At the r2SCAN+rVV10 level, KLi2AcSb2 (P-3m1) shows an average atomic basin volume of potassium from Bader analysis of 23.2 Å3, an average atomic basin volume of lithium from Bader analysis of 4.4 Å3, an average atomic basin volume of actinium from Bader analysis of 28.6 Å3 and an average atomic basin volume of antimony from Bader analysis of 59.4 Å3.

According to r²SCAN, Hf2Pd9In (P4/mmm) has a first-neighbor distance r(Hf–Pd) of 2.76 angstrom, a smallest palladium–palladium separation d_min of 2.80 angstrom and a first-neighbor distance r(Pd–In) of 2.82 angstrom.

At the r²SCAN level, TaVMn (Imma) shows a first-neighbor distance r(V–Mn) of 2.46 angstrom and a first-neighbor distance r(Ta–Mn) of 2.86 angstrom.

At the r²SCAN level, D019 WCo3 shows a real part of the relative permittivity at 633 nm of 9.7 and an imaginary part of the dielectric function at 633 nm of 44.

According to r²SCAN, GaHf3N2 (P6_3/mmc) has a colour parameter L* of 83, a redness (a*) of -5, a b* (CIELAB color) of 4 and a C*ab of 6.

According to r2SCAN+U, Rb2CeMnO4 (P2/m) has an electron mass parallel to the b-axis of 10 m_e.

At the r2SCAN+rVV10 level, Y2CuSb4 (P-4m2) shows a colour parameter L* of 72, a redness (a*) of 3, a b* (CIELAB color) of 2 and a C*ab of 3.

At the r²SCAN level, NdCu2Ge2 (I4/mmm) shows an absorptive part ε2 of the interband dielectric function averaged from 800 to 2500 nm of 21.

At the r²SCAN level, Ba4InSn3 (Pmm2) shows a ħω_p (intraband, unscreened) of 1.75 eV, a minimum principal-axis bare plasma energy ħω_p,min of 0.31 eV, a first (lowest) plasmon energy of 9.95 eV, a solar absorptance of an opaque sample of 59 %, a daylight transmission at 10 nm thickness of 31 % and a width of the hyperbolic frequency range of 0.01 eV.

At the r²SCAN level, Nb2W3Mo2 (R-3m) shows an enthalpy of formation of -0.09 eV atom⁻¹.

At the r2SCAN+rVV10 level, TiTe3 (Cmcm) shows a Ti 3d electron count per atom (filled states) of 2.9, an occupied Ti 3d band centre relative to EF of -1.93 eV, a Te 5s electron count per atom (filled states) of 1.9, an occupied Te 5s band centre relative to EF of -11.29 eV, a Te 5p electron count per atom (filled states) of 4.2 and an occupied Te 5p band centre relative to EF of -2.96 eV.

At the r²SCAN level, Sc2AuAlC (P4/mmm) shows a λ at the reflectance dip of 450 nm and a reflectivity at the dip of 43 %.

According to r²SCAN, AuInZrS3 (Cmcm) has an electron band mass of 0.29 m_e.

According to r2SCAN+rVV10, CsNa2AlSb2 (Ibam) has a principal component of the electric field gradient at the cesium site of -11.0 ×10²¹ V/m², a Cs-site field-gradient asymmetry parameter of 0.62, a Cs quadrupolar coupling constant CQ (absolute value) of 0.915 MHz, a Cs NQR frequency ν_NQR (highest line) of 0.188 MHz, a principal component of the electric field gradient at the sodium site of -1.49 ×10²¹ V/m² and a Na-site field-gradient asymmetry parameter of 0.43.

According to r2SCAN+rVV10, C12H12N4S2 (P-1) has a hull distance of 189 meV/atom, a cohesive energy (E_coh) of 4.89 eV atom⁻¹ and a D_calc of 1.51 g/cm3.

According to r2SCAN+rVV10, Cs4La3YS8 (R-3m) has an electron band mass of 0.61 m_e.

According to r²SCAN, Y5PdCu4 (P4/mmm) has a G of 35.9 GPa, a Young's modulus E of 93.5 GPa, a transverse contraction ratio of 0.30, a D_calc of 6.39 g/cm3, a bulk modulus of 78.6 GPa and a universal anisotropy index A^U of 0.00.

According to r²SCAN, o-MgB12C2 has a r2SCAN band gap without spin-orbit coupling of 2.41 eV.

According to r²SCAN, BaPdSi2 (Cmcm) has a free-carrier plasma frequency of 4.36 eV, a r.m.s. Fermi speed of 5.32 ×10⁵ m/s, a ρλ of 14.7 ×10⁻¹⁶ Ω m², a smallest intraband plasma frequency of 2.44 eV, a plasma frequency along the direction where it is highest of 5.55 eV and a product of resistivity and electron mean free path along the most favourable axis of 9.09 ×10⁻¹⁶ Ω m².

According to r²SCAN, ordered Hf0.75Ti0.25Pt (Pm) has an imaginary part of the dielectric constant due to interband transitions at 3 eV of 12 and an imaginary part of the dielectric constant due to interband transitions at 5 eV of 12.

According to r²SCAN, FeCoGaAl (I-4m2) has a net magnetization of 0.00 μ_B/atom.

According to r²SCAN, Mg2Pd5Sn (Pbam) has a resistivity–mean free path product along the worst axis of 29.8 ×10⁻¹⁶ Ω m².

At the r²SCAN level, Sc5RuAl2 (Pbam) shows a first-neighbor distance r(Sc–Ru) of 2.63 angstrom and a first-neighbor distance r(Sc–Al) of 2.88 angstrom.

At the r²SCAN level, TaCrSi (Pnma) shows a net magnetization of 0.00 μ_B/atom.